Crystal & Symmetry & Case & Theory & Remark & Result \\
\hline
monoclinic Rh$_2$Mn$_2$Ba$_2$As$_3$P & C2, No. 5 & under 4.5 GPa & r²SCAN & - & electronic DOS in a window of about ±0.2 eV centered on the Fermi energy 0.519 states/eV per atom \\
tetragonal Ru$_6$PtNi & P4/nmm, No. 129 & - & PBEsol+DMFT & - & maximum dynamically screened moment of a d shell in the paramagnetic state 0.248 μ_B; max. instantaneous d moment 1.605 μ_B; QP mass enhancement 1.287 \\
trigonal ZnCd$_2$Te$_3$ & P3m1, No. 156 & - & GGA-PBEsol & - & shear modulus (VRH average) 16.37 GPa; Young's modulus (Voigt–Reuss–Hill average) 43.66 GPa; elastic tensor component C$_{11}$ 68.26 GPa; elastic tensor component C$_{12}$ 31.73 GPa; elastic tensor component C$_{13}$ 29.21 GPa \\
monoclinic Ti$_3$ZrO$_8$ & Pm, No. 6 & uniaxial strain ∥ [010]: +1.2% & r2SCAN+rVV10 & doubtful & electron band mass 3.93 mₑ \\